Computed values

[B2GP-PLYP-D3(BJ)//ωB97X-D3(BJ)] gas-phase dissociative electron attachment e⁻ + CuCp(C2Me2) → Cu(C2Me2)⁻ (as loosely held pieces) + Cp, C2Me2: 2-butyne (remark: not checked against measurements): thermochemical threshold energy at 0 K = 2.97 eV
[ωB97X-D3(BJ)] entrance complex for the GaF2 + CH3F abstraction channel of the gas-phase GaF3 + CH3 reaction, doublet state: entropy at 298 K and 1 bar relative to the separated reactants = -119.0 J/(mol K), Ga-C distance (additional bond between the two reactants) = 2.33 Å, Ga-C Mayer bond order (additional bond between the two reactants) = 0.41, total Hirshfeld charge on the first reactant's atoms = -0.24 e, net spin population on the first reactant's atoms = 0.23
[rev-vdW-DF2] HNEtMe adsorbed on bare CoSi2(111), ending in a Si-Co-Si trilayer, molecular adsorption, coverage 0.91 nm⁻²: shortest bond from adsorbate N to surface Si = 1.99 Å
[PBE0-D3(BJ)//ωB97X-D3(BJ)] the gas-phase dissociative ionization e⁻ + W(O)H2 → W(O)H⁺ + H + 2 e⁻ (remark: not checked against measurements): thermochemical threshold energy at 0 K = 11.15 eV
[PBEsol ΔSCF on r2SCAN+rVV10 geometries] Ru(0001) with one hcp-bound O atom per four top-layer Ru atoms (2×2 periodicity), surface Ru atom (bonded to O and 9 Ru, and to C of the adsorbate; 1.1 Å below the adsorbate-free surface's top heavy atom; one of 2 alike) beside intact adsorbed CH2, 0.99 nm⁻² coverage: core-level Ru 3d5/2 binding energy (from the Fermi level, calibrated to one measured line) = 280.12 eV, core-level Ru 3d5/2 binding-energy shift (relative to the substrate's own line) = 0.12 eV
[r2SCAN] amorphous indium gallium zinc oxide with an atomic ratio of In:Ga:Zn = 1:3:6, Ga atom (bonded to 4 O; 3.61 Å from the defect) at interstitial H (charge -1; as H on metal; nearest metals Zn at 1.6 Å, Zn at 1.7 Å, Zn at 2.7 Å, Zn at 3.0 Å and Zn at 3.0 Å) (remark: such values missed their lab check; a learned potential made the glass; usually not the lowest form at this charge): quadrupole coupling C_Q of ⁷¹Ga = -18.6 MHz, field-gradient asymmetry η = 0.59
[rev-vdW-DF2] CH3CH2C* → CH3CHC* + H* on N/Ti-terminated TiN(100) (remark: this method missed its lab check): activation barrier from the adsorbed reactant = 0.95 eV
[r2SCAN-D4//ωB97X-D3(BJ)] gas-phase dissociation iPrOH → CH3CHOH + CH3, parent molecule: isopropanol (remark: not checked against measurements): bond dissociation energy at 0 K = 3.27 eV
[r2SCAN] amorphous In-Ga oxide (In:Ga = 2:1), In atom (bonded to 5 O; 3.72 Å from the defect) at interstitial H (charge -1; as H on metal; nearest metals In at 1.8 Å, In at 2.2 Å, In at 2.5 Å, In at 3.0 Å and In at 3.2 Å) (remark: not checked against measurements; a learned potential made the glass; usually not the lowest form at this charge; includes a lasting rearrangement of the glass; without the cell's charged background, about 0.2 eV higher per unit of positive charge; with the core hole its sign may differ): initial-state In 1s binding-energy shift (relative to its element's mean in the defect-free film) = 0.35 eV, initial-state In 1s binding-energy shift (relative to the same atom without the defect) = 0.09 eV
[r2SCAN + T-matrix and Boltzmann transport] 3C-SiC (#216), erbium substituting for carbon, defect charge +3, off-center Er resembling an interstitial next to a vacancy, scattering by free carriers excluded, 1e20 defects per cm³, at 300 K within the RTA (remark: this method missed its lab check on dopants that give free carriers; the defect's scattering is probably a little low; may not be converged in the phonon mesh): phonon frequency (below which 50% of the heat is carried) = 4.5 THz, phonon mean free path (below which 50% of the heat is carried) = 120 nm
[collision-limit rate theory on r2SCAN-D4//ωB97X-D3(BJ)] the gas-phase ligand exchange RhCl(CO)2 + Al(N(CH3)2)3 → Rh(N(CH3)2)(CO)2 + Al(N(CH3)2)2Cl (remark: not checked against measurements; no saddle was found, and the real rate may be far lower; the pair may be trapped as a complex): log10 of an upper bound on the rate constant in cm³ molecule⁻¹ s⁻¹ (100 °C, high-pressure limit) = -9.6, log10 of an upper bound on the rate constant in cm³ molecule⁻¹ s⁻¹ (200 °C, high-pressure limit) = -9.6, log10 of an upper bound on the rate constant in cm³ molecule⁻¹ s⁻¹ (300 °C, high-pressure limit) = -9.5, log10 of an upper bound on the rate constant in cm³ molecule⁻¹ s⁻¹ (400 °C, high-pressure limit) = -9.5
[HSE06] free-standing 2H-WSe2 monolayer with an Mo interstitial inside the layer (remark: the same atoms are lower as another defect; such sites, shapes and spins missed their lab check): net spin moment (charge 0) = 0.0 μB, distance from the Mo atom to its nearest neighbour, Se (charge 0) = 2.49 Å, Bader charge of the Mo atom (charge 0) = 0.81 e, net spin moment (charge -1) = 1 μB, distance from the Mo atom to its nearest neighbour, Se (charge -1) = 2.49 Å, Bader charge of the Mo atom (charge -1) = 0.80 e